Calculated properties

- β-Si3N4(0001) with surface densities of 6.0 nm⁻² for NH2 and 6.0 nm⁻² for NH, band of the antisymmetric C-H stretch of CH3 bonded to N (the higher in wavenumber of 2 such; one mode per cell) at the reacting site before the step N-Hf(NH2)(NEtMe)2* + NH3 → N-Hf(NH2)2(NEtMe)* + HNEtMe (earlier: Hf(NEtMe)4 binds at N-H and loses NEtMe as HNEtMe, then NH3 replaces the grafted group's NEtMe with NH2, releasing HNEtMe), A_cell = 1.5 nm²: rev-vdW-DF2 (remark: not checked against measurements) integrated IR absorption intensity per cell, polarised along the surface normal 0.1 km/mol
- O vacancy near the SiO2 interface on the polar faces of 4H-SiC (model 3), 1.9 Å into the amorphous SiO2 from interface 1, the Si face, (0001), of 4H-SiC against SiO2, total charge 0, reaction: Si-Si + H2 → Si-H + H-Si: r2SCAN (remark: one path at one site in one model; the reactants have a lower arrangement; not checked against measurements) E_a (forward) 1.73 eV, ΔE_rxn -0.87 eV
- initially bare Si-Co-Si-trilayer-terminated CoSi2(111) after adsorption of 8.2 Cl per nm², reaction Cl(g) → Cl(surface), A = 1.10 nm² per surface cell: r2SCAN+rVV10 (remark: not checked against measurements) mean ΔE_rxn from zero up to this coverage -3.68 eV
- homogeneous gas reaction in which RuCl4 and SiH(CH3)3 swap ligands to yield RuHCl3 and SiCl(CH3)3: ωB97X-D3(BJ) (remark: a ground state's spin is unsure) Ru–Cl interatomic distance for the bond that reacts in the first reactant 2.16 Å, Mayer bond order of the reacting Ru-Cl bond in the first reactant 1.10, atomic charge of Ru in the first reactant from Hirshfeld population analysis 0.51 e
- the aqueous oxidation of the Si-Si bond of SiF3-SiH2BH3⁻ (a cluster model of boron-doped silicon) by HO2⁻, 3 further explicit waters, etchant at 1 mol/L, multistep oxidation: LC-ωPBE-D3(BJ)/SMD//B3LYP-D4 (remark: this method missed its lab check; continuum solvation is poor at so high a charge) G(reactant complex) − G(separated reactants) at 25 °C 25.2 kJ mol⁻¹, G_rel of the intermediate (adduct, 25 °C, separated reactants as reference) -10.3 kJ mol⁻¹, second transition-state free energy at 25 °C for silicon–oxygen bond formation with hydrogen transfer and cleavage of the Si–Si and O–O bonds, referenced to infinitely separated reactants 46.8 kJ mol⁻¹, relative Gibbs energy of the post-reaction complex (25 °C, separated reactants as zero) -565.9 kJ mol⁻¹
- α-cristobalite SiO2(101) surface with 4.9 single silanol groups/nm², reaction O-AlMe(OiPr)* + H2O2 → O-Al(OMe)(OiPr)* + H2O (oxidant's insertion; following O-H* + AlMe2(OiPr) → O-AlMe(OiPr)* + CH4; the grafted Al is bonded to one O and one OH of the surface), lateral cell size 1.63 nm²: r2SCAN+rVV10 vibrational zero-point contribution to the energy barrier from the adsorbed state -0.14 eV, zero-point correction to E_TS − E(separated reactants) -0.06 eV, ZPE correction to the pre-reaction adsorption energy 0.08 eV, ZPE contribution to ΔE_rxn (separated products relative to separated reactants) 0.03 eV
- amorphous InGaZnO_x (In/Ga/Zn molar ratio 1/3/6), O atom (bonded to 2 Ga and 1 Zn at 1.85 to 2.12 Å), quenched structure 8, no defects: LAK on r2SCAN geometries (remark: such values missed their lab check; a learned potential made the glass) oxygen-17 quadrupolar coupling C_Q 4.07 MHz
- zircon (ZrSiO4), point defect V_Zr, net spin moment: 1 μB for charge +1, 0 μB for charge 0: HISS (remark: such barriers missed their lab check, and real ones can be far lower) Marcus barrier for conduction-band electron capture by the +1 charge state 2.43 eV, non-radiative hole-capture barrier by Marcus theory, starting from charge state 0 0.00 eV
- p(2×2) asymmetric-dimer model of clean Si(100), one impact of a neutral 50 eV Ar atom, incident at 55° from the normal, on a line that passes 1.52 Å from Si 0.7 Å below the top and 1.34 Å from Si 1.4 Å below the top, slab at 0 K, depths below the host's highest atom, negative above it: r2SCAN molecular dynamics (remark: one trajectory, not a mean) distance from the impinging particle to its closest neighbor after 26 fs of simulation time 2.38 Å, distance from the impinging particle to its closest neighbor after 30.2 fs of simulation time 1.95 Å, distance from the impinging particle to its closest neighbor after 48.4 fs of simulation time 1.61 Å, distance from the impinging particle to its closest neighbor after 51.8 fs of simulation time 1.42 Å, distance from the impinging particle to its closest neighbor after 98.7 fs of simulation time 2.74 Å, distance from the impinging particle to its closest neighbor after 179.8 fs of simulation time 3.20 Å
- the gas-phase protolysis Sn(CH3O)2Cl2 + CH3OH → Sn(CH3O)3Cl + HCl: ωB97M-V//ωB97X-D3(BJ) (remark: this method missed its lab check on activation energies; the saddle lies below the separated products) enthalpy barrier at 298 K with respect to the free reactants on the singlet potential energy surface 39.2 kJ mol⁻¹
- reaction Ni(dmap)2* → Ni(CH3N(CH3)CHCH(CH3)O)(dmap)* + H* on Ni/Si-terminated NiSi(111) precovered with 7.8 Ni per nm², 1.54 nm² cell, dmap: 1-dimethylamino-2-propoxide: rev-vdW-DF2 (remark: this method missed its lab check on clean surfaces' barriers; the clean surface was searched harder than the layer; it binds differently on the clean surface) ΔE_TS relative to the clean surface (gas-phase reference for both) 0.90 eV
- SrF2(111) surface, reaction Sr(CO)* + 2 F* → Sr vacancy + SrF2(CO)(g) at a top Sr atom (originally bonded to 7 F), A = 1.29 nm² per surface cell: HSE06-D3(BJ)//r2SCAN+rVV10 (remark: not checked against measurements) energy to desorb the etch product 6.59 eV